Computed values

Crystal & Symmetry & System & Functional & Remark & Result \\
\hline
LiBGeO4 & I-4 & +1% biaxial strain in the (110) plane & PBEsol & without LO-TO splitting & top optical phonon 917 cm⁻¹ \\
CuAlBr4 & I-4 & on the lattice of CuGaBr4 & HSE06 & doubtful: two programs disagree under PBEsol & mean distance to the nearest neighbour 2.348 Å; mean distance from the Al site to its 4 nearest neighbours 2.319 Å \\
Ni$_{4}$La$_{2}$Sb$_{2}$CN & No. 12 & -0.75% uniaxial strain along [010] & HSE06 & - & theoretical band gap 0.0 eV \\
CoPSe & P21/c & - & PBEsol & - & volume 14 Å³ per atom \\